Computed values

crystal  symmetry  system  theory  remark  result  measured
V4AgTe8  I-4m2  -  DFT (LDA)  -  density of states N(E) averaged over approximately EF ± 0.4 eV 0.585 states/eV per atom; spin polarisation in the vicinity of the Fermi level 21.12 %; largest on-site spin moment 1.889 Bohr magnetons  -
CdO  Pm-3n  -  PBEsol0  -  computed maximum bandgap in the neighbourhood of the Fermi energy 2.168 eV; computed E_LUMO − E_HOMO 2.168 eV  CdO (Fm-3m): optical gap = 2.5 eV (direct)
RuIr3(111) surface  Pm-3m  4.4-Å-thick slab  PBEsol+DMFT  -  highest long-lived on-site d-electron moment in the paramagnetic (PM) phase 0.266 Bohr magnetons; maximum instantaneous local moment of a d shell 1.630 Bohr magnetons; ratio of the quasiparticle effective mass to the band mass 1.092  -
Ag2V4O11  P-1  Zr_V (site 2 of 2), 1-in-8 replacement  hybrid DFT (HSE06)  -  total spin magnetic moment of the cell 1 Bohr magnetons; largest on-site spin moment 0.509 Bohr magnetons  -
Y2Te3  Fddd  (001) surface, 19.3 Å film  hybrid DFT (HSE06)  -  ionization potential 5.3 eV  -
ordered Zr0.5Ti0.5N(001) surface  I41/amd  10.9-Å-thick slab  hybrid DFT (HSE06)  -  computed VBM–CBM gap 0.0 eV  -
Nb2TiMoC4  I-4m2  -  DFT-PBEsol  -  density of states N(E) averaged over approximately EF ± 0.4 eV 0.416 states/eV per atom  -
ordered MgSe0.5Te0.5  P4/mmm  As_Te, 1-in-8 replacement  DFT (r2SCAN)  -  substitution energy E_sub 1.5 eV  -
Ti3Sn  Cmcm  (010) surface, 15.6 Å film  hybrid DFT (HSE06)  doubtful: it includes the strain energy of another functional's geometry  surface formation energy 1.8 J m⁻²  -
ordered CdSn0.5Ge0.5As2  I-42m  neutral Cd_Sn, supercell size: 32 atoms  HISS  -  density of states N(E) averaged over approximately EF ± 0.4 eV 0.254 states/eV per atom  -
V2CS2  P-3m1  freestanding sheet, 3-layer stack  DFT (r2SCAN)  -  electron work function 5.6 eV  -
ZrPd2Cu  I4/mmm  -  DFT-PBEsol  -  atomic volume 15 A^3/atom  -
HfTaNb  P3m1  substitutional vanadium impurity at the Nb site, 1-in-9 replacement  DFT (r2SCAN)  -  lattice parameter a 4.719 Å; c-axis length 2.973 Å; doped-site bond distance d_avg, averaged over the 14 nearest neighbours 3.111 Å; ΔV_atom/V_atom -0.754 %  -
InAl4As2Sb3  Cm  (010) surface, 4.3 Å film  rMS-RPBEl  -  ionization potential 5.2 eV  -
AuAg3  Pnma  Ga_Au, 1-in-8 replacement  hybrid DFT (HSE06)  -  density of states N(E) averaged over approximately EF ± 0.4 eV 0.235 states/eV per atom  -
Os5Ru4As6  R3  -  hybrid DFT (HSE06)  doubtful: it includes the strain energy of another functional's geometry  formation energy from the elements 0.1 eV/atom  -